InGaZnO4 with an amorphous structure, In atom (bonded to 6 O; 4.00 Å from the defect) at interstitial H (charge -1; as H on metal; nearest metals In at 1.7 Å, Ga at 1.9 Å, Ga at 2.9 Å, In at 3.4 Å and In at 3.5 Å) by HSE06 on r2SCAN geometries (remark: such values missed their lab check, which had only other elements; a learned potential made the glass; usually not the lowest form at this charge) => ¹¹⁵In C_Q -179 MHz
In2O3 with an amorphous structure, In atom (bonded to 6 O; to 5 O without the defect; 3.14 Å from the defect) at an O vacancy (charge +2; the missing O was bonded to 4 In; nearest metals In at 1.9 Å, In at 2.3 Å, In at 2.6 Å, In at 2.8 Å and In at 3.0 Å) by r2SCAN (remark: such values missed their lab check, which had only other elements; a learned potential made the glass) => ¹¹⁵In C_Q -211 MHz, electric field gradient asymmetry parameter 0.79